orthorhombic BiSbTe$_{3}$ (Pmn2$_{1}$, #31), Zr substituting for Bi (6-fold site), 1 in 8 / HSE06+D3(BJ) / calculated largest gap near E$_{F}$: 0.729 eV / calculated HOMO-LUMO gap: 0.000 eV